First-principles data

Calculations on Sc on Mg's site next to Ti on Mg's site in MgO in Fm-3m (charge 0, spin 3/2, about C2v symmetry, nucleus: O with 6 Mg at 2.08 to 2.11 Å, 4.7 Å from the atom with the most spin, mean of 2 alike) with HSE06 yield an isotropic hyperfine parameter a for ¹⁷O of -0.54 MHz, a ¹⁷O anisotropic hfi parameter (A∥ − a)/2 of -0.12 MHz, a quadrupolar coupling constant χ of oxygen-17 of 0.45 MHz, an electric field gradient asymmetry parameter of 0.13 and a spin-up minus spin-down electron count in the atom's Voronoi cell of 0.001 electrons.

Calculations on the reaction Ti(CH3)2Cp2(g) + 1/2 Si2H6(g) → TiSi(s) + 16/7 CpH(g) + 3/2 H2(g) + 4/7 CH4(g) with r²SCAN+rVV10//rev-vdW-DF2 (remark: this method missed its lab check, putting depositions too far uphill) yield an electronic energy change of the reaction, ΔE of 0.82 eV, a Gibbs reaction energy at 200 °C, all gases at 1 bar each of -1.08 eV, a Gibbs reaction energy at 300 °C, all gases at 1 bar each of -1.45 eV and a Gibbs reaction energy at 400 °C, all gases at 1 bar each of -1.81 eV.

With HSE06-D3(BJ)//r²SCAN+rVV10, we obtain for the reaction O-H* + O-WCl4* → (O)2WCl3* + HCl (later ligand exchange; following O-H* + WCl5 → O-WCl4* + HCl; the grafted W is bonded to one O of the surface) on hydroxylated (0001) surface of α-Al2O3 with a bridging OH density of 15.3 nm⁻² (slab model with a 1.37 nm² lateral cell) (remark: not checked against measurements) an E_rxn to the isolated products, best site sampled of 0.32 eV.

Calculations on the removal of one surface atom as WF5(g) on W(110) with 21.2 × 10¹⁴ F atoms/cm² adsorbed onto its 0.5 ML (2×1) phase of threefold-hollow O (periodic surface cell, 1.13 nm² in area) with r²SCAN+rVV10 (remark: not checked against measurements; a rebuilt layer, which a real surface needn't reach; an upper bound) yield a lowest-energy removal cost among the sites examined, any ligands taken off the surface of 2.47 eV.

Calculations on interstitial Pd (Pd_i) in TaB2 in #191 with optB86b-vdW on r²SCAN geometries (remark: not checked against measurements; it pushes an atom of B off its site) yield a solution energy of Pd relative to bulk Pd of 6.49 eV.

Calculations on Bi diffusion along the coincidence interface of Rh(111) with O-terminated α-quartz SiO2(0001) (matched at 13:4 surface cells, rotated by 13.9°, SiO2 strained by -1.5% and -1.5%) with RPBE (remark: the same calculation in r2SCAN missed its lab check; an idealized interface) yield a Bi–V pair migration energy along [-101] (Rh sites) of 2.28 eV and a Bi–V pair migration energy along [1-21] (Rh sites) of 2.28 eV.

Calculations on a Zn atom (bonded to 3 O; to 4 O without the defect; 2.28 Å from the defect) at an O vacancy holding one H (charge +1; as H on metal; the missing O was bonded to 1 In and 3 Zn; nearest metals In at 2.0 Å, Zn at 2.1 Å, Zn at 2.3 Å, Zn at 3.1 Å and Zn at 3.2 Å) in amorphous ternary oxide containing indium and zinc in a mole ratio of 1 to 5 with r²SCAN (remark: such values missed their lab check; a learned potential made the glass) yield a ⁶⁷Zn quadrupolar coupling constant C_Q of 43.1 MHz and a quadrupolar asymmetry parameter η_Q of 0.16.

With r²SCAN with semicore states, we obtain for a Ga atom (bonded to 4 O at 1.84 to 1.89 Å) in amorphous indium gallium zinc oxide with an atomic ratio of In:Ga:Zn = 10:1:1 (quenched sample no. 5, free of defects) (remark: such values missed their lab check; a learned potential made the glass) a NQCC C_Q for Ga-71 of -16.4 MHz.

Calculations on the band of the symmetric Ge-H stretch of GeH3 bonded to Si (2 modes per cell) at the reacting site after the step Ge2H6(g) → GeH3* + GeH3* (at two neighbouring top atoms (bare Si and bare Si)) on Si(111) surface with all other sites capped by H (computational cell 1.2 nm² in area) with r²SCAN+rVV10 (remark: the product may have lower forms) yield an intensity-weighted band centre (harmonic) of 2124 cm^-1, a 0→1 transition wavenumber (Morse oscillator estimate) of 2047 cm^-1 and a harmonic vibrational frequency upon H-to-D isotopic substitution of 1505 cm^-1.

With r²SCAN ΔSCF, we obtain for a Zn atom (neighbours O at 1.89, 1.90, 2.07 and 2.12 Å; nearest metal Zn at 2.89 Å; 2.42 Å from the defect) at interstitial H (charge +1; as a hydroxyl; nearest metals Zn at 2.4 Å, Zn at 2.5 Å, In at 2.7 Å, In at 2.7 Å and Zn at 3.0 Å) in amorphous In-Zn oxide (In:Zn = 1:2) (remark: not checked against measurements; a learned potential made the glass; without the cell's charged background, about 0.2 eV higher per unit of positive charge) a XPS chemical shift ΔE_b of the Zn 2p level relative to its mean in the defect-free film of 0.49 eV.

With B3LYP-D4/C-PCM, we obtain for the aqueous cleavage of the Ge-Ge bond of GeH-Ge at a corner of a ten-atom cage cut from germanium and capped with H, as on a (111) face (a cluster model of germanium) by F⁻ (3 further explicit waters, etchant at 1 mol/L, direct path with no adduct) (remark: this method missed its lab check; ωB97M-V's barriers for Ge and SiGe are far above those from measured etch rates) an increase in Gibbs energy at 25 °C across the pair of points setting the barrier in ωB97M-V of 171.2 kJ mol⁻¹.

With rev-vdW-DF2, we obtain for the Rh_Ta defect 3.3 Å beneath the Si-terminated (10-12) surface of TaSi2 (remark: this method missed its lab check on pure metals) a reaction energy ΔE for host + Rh(s) → Rh-substituted host + Ta(s) of 0.53 eV and an E_segr from a like site at 4.2 Å depth to this site (negative if exothermic) of -0.39 eV.

Calculations on (C5H5)Hf[N(CH3)2]3 adsorbed on a bare Ta(110) slab (molecular adsorbate, areal density 0.81 nm⁻²) with r²SCAN+rVV10 (remark: partly dissociated, with a bond stretched by over 18%) yield an adsorption-induced deformation energy of the surface of 0.69 eV, an adsorbate strain energy (distortion/interaction analysis) of 5.81 eV and an interaction term of the adsorption energy, with adsorbate and surface in their deformed geometries of -10.35 eV.

With r²SCAN, we obtain for an O atom (bonded to 2 In and 1 Ga; to 2 In and 2 Ga without the defect; 3.08 Å from the defect) at an O vacancy holding one H (charge -1; as H on metal; the missing O was bonded to 1 In, 2 Ga and 1 Zn; nearest metals Ga at 1.8 Å, In at 1.9 Å, Ga at 2.3 Å, Zn at 2.3 Å and Ga at 3.5 Å) in amorphous indium gallium zinc oxide with an atomic ratio of In:Ga:Zn = 3:2:1 (remark: not checked against measurements; a learned potential made the glass; metals trap two of the electrons, and in HSE06 such forms are almost never as stable as charge +1; without the cell's charged background, about 0.2 eV higher per unit of positive charge; with the core hole its sign may differ) an initial-state O 1s core-level binding energy shift relative to the O average in the defect-free film of -0.22 eV and an O 1s BE shift (initial state only, same atom, defective minus pristine) of -0.02 eV.

Calculations on the reaction cyclo[CH(SiI2)CHCHCHCH]* → cyclo[CH(SiI)CHCHCHCH]* + I* on Si-terminated HfSi(210) (axes b < c < a) with RPBE//rev-vdW-DF2 yield a transition-state energy relative to the adsorbed reactant of 0.02 eV.

With PW6B95-D3(BJ)//ωB97X-D3(BJ), we obtain for the gas-phase protolysis SnCl4 + CH3C(O)OH → Sn(CH3C(O)O)Cl3 + HCl a ΔH_r(T = 298 K) of 24.1 kJ mol⁻¹.

Calculations on a surface Zn atom (bonded to 2 F and 2 O, and to Cl of the adsorbate; 1.3 Å below the adsorbate-free surface's top heavy atom) beside reacted TiCl4 (split into Cl3Ti (on F, O and Zn) and Cl (on Zn)) on fluorinated w-ZnO(10-10), 11.9 F nm⁻² (surface concentration Γ = 0.75 nm⁻²) with HSE06 ΔSCF on r²SCAN+rVV10 geometries (remark: its lab check passed, but had no case like this; the surface is metastable, as it has a lower form; other products may be lower) yield a XPS chemical shift of Zn 2p3/2 from the substrate component of 0.66 eV.

With HSE06+D3(BJ), we obtain for a near-interfacial H_i defect in the a-Al2O3/single-layer MoS2 heterostructure (distance to interface 2 = 5.7 Å, in a-Al2O3, CN(O) = 1 at q = +1, CN(Al) = 2 at q = -1) (remark: one site in one model; a metastable level; this method missed its lab check; includes rebonding) a mass-weighted structural difference between the equilibrium geometries in charge states 0 and -1 of 5.0 amu^½ Å.

With HSE06 ΔSCF on r²SCAN geometries, we obtain for N on B's site next to interstitial H in h-BN in P63/mmc (at the measured lattice, charge +1, atom: N with 1 H at 1.05 Å and 3 N at 1.47 Å, part of the defect) (remark: such values missed their lab check) a N 1s BE shift vs. pristine crystal of 7.73 eV.

With r²SCAN, we obtain for an O atom (bonded to 2 Ga and 1 Zn; 2.82 Å from the defect) at an O vacancy holding two H (charge 0; as two H on metals; the missing O was bonded to 1 In, 1 Ga and 1 Zn; nearest metals Zn at 1.8 Å, Ga at 2.1 Å, In at 2.6 Å, Ga at 3.1 Å and Ga at 3.2 Å) in amorphous indium gallium zinc oxide with an atomic ratio of In:Ga:Zn = 1:2:1 (remark: not checked against measurements; a learned potential made the glass; with the core hole its sign may differ) an initial-state O 1s core-level binding energy shift relative to the O average in the defect-free film of 0.15 eV and an O 1s BE shift (initial state only, same atom, defective minus pristine) of 0.01 eV.

Calculations on a regular Sn-O bond near the interface of amorphous SiO2 on rutile SnO2(101) (0.8 Å into the rutile SnO2 from interface 1, total charge 0, reaction: Sn-O + H2 → Sn-H + H-O) with HSE06 (remark: one path at one site in one model; the bonds that change differ from those named; not checked against measurements) yield an E_a,fwd of 0.66 eV, an E_a,rev of 1.64 eV and a reaction energy of -0.98 eV.

With r²SCAN ΔSCF, we obtain for an O atom (of a hydroxyl; neighbours In at 2.12 Å (which has 6 O), In at 2.28 Å (5 O); H at 0.984 Å; 0.98 Å from the defect) at interstitial H (charge -1; as a hydroxyl; nearest metals Ga at 2.4 Å, In at 2.5 Å, In at 2.6 Å, Ga at 2.9 Å and In at 3.1 Å) in amorphous indium gallium zinc oxide with an atomic ratio of In:Ga:Zn = 3:1:1 (remark: a learned potential made the glass; it may ionize in a larger cell; metals trap two of the electrons, and in HSE06 such forms are almost never as stable as charge +1; includes a lasting rearrangement of the glass; without the cell's charged background, about 0.2 eV higher per unit of positive charge) a XPS chemical shift ΔE_b of the O 1s level relative to its mean in the defect-free film of 0.21 eV.

Calculations on CH3CH2OH* → CH3CH2O* + H* on Ru(0001) precovered with 2.0 CH2CHCHCH2/nm² (slab area 1.02 × 10⁻¹⁴ cm² per cell) with harmonic transition-state theory on rev-vdW-DF2 (remark: this method missed its lab check on clean surfaces' barriers; any barrier to entering the layer is left out) yield a log10 γ (reaction probability per gas-phase collision with the surface, no blocking by the layer, 300 °C) of -1.3.

Calculations on the dissociation step Mo(NH3)(CO)4(ad) → Mo(CO)4(ad) + NH3(ad) on β-Mo2N(001) with mixed Mo/N termination with RPBE//rev-vdW-DF2 (remark: only an estimate, as no saddle converged) yield a transition-state energy relative to the adsorbed reactant of 0.47 eV.